UNi2P2 [I4/mmm]; PBEsol+SOC; density of states within about 0.2 eV of the Fermi level 1.346 states/eV per atom; largest spin moment on one atom 1.174 μB; largest orbital moment on one atom, in size 1.367 μB
SiCl4 [I-43m], at 1.5 GPa; r2SCAN+rVV10; onset of strong absorption (10 per μm) 6.787 eV; reflectance at 589 nm 7.156 %; refractive index at 589 nm 1.730; extinction coefficient at 589 nm 0.000; refractive index at 193 nm 2.175; extinction coefficient at 193 nm 0.008